Computed values

amorphous InGaZnO₄ cooled from the melt at 3 K/ps, O atom (neighbours Ga at 1.82 Å (which has 4 O), Zn at 1.92 Å (4 O), Zn at 1.99 Å (4 O); 2.47 Å from the defect) at interstitial H (charge -1; as H on metal; nearest metals Zn at 1.7 Å, In at 2.0 Å, Ga at 2.4 Å, Zn at 3.0 Å and Ga at 3.1 Å); HSE06 ΔSCF on r2SCAN geometries (remark: not checked against measurements; a learned potential made the glass; usually not the lowest form at this charge; without the cell's charged background, about 0.2 eV higher per unit of positive charge); O 1s core-level shift (CLS) from the mean O binding energy in the pristine film -0.58 eV
α-cristobalite SiO2(101) with 4.9 single silanols per nm², O atom (in AlCl3HHfO2; bonded to H and Al; accepting an H bond from O) of the adsorbed product of the step Al-O-H* + HfCl4 → Al-O-HfCl3* + HCl (earlier: AlMe3 monomer binds at O-H and loses Me as CH4, then H2O replaces the grafted group's Me with OH, releasing CH4 (twice)), coverage 0.61 per nm²; PBEsol ΔSCF on r2SCAN+rVV10 geometries (remark: not checked against measurements; the product may have lower forms); O 1s binding energy shift relative to O bonded to 2 H in gas-phase H₂O -2.05 eV